CaYPt2Ga4 (Amm2) / r2SCAN meta-GGA / permittivity at 633 nm (ε1): 0.28 / permittivity at 633 nm (ε2): 21
HgIn$_5$Br$_6$ (C2/m, monoclinic) / r²SCAN+rVV10 / electron mass (along [101]): 0.35 m_e / electron mass (at 11° from [10−1]): 2.4 m_e / electron mass (along b): 2.8 m_e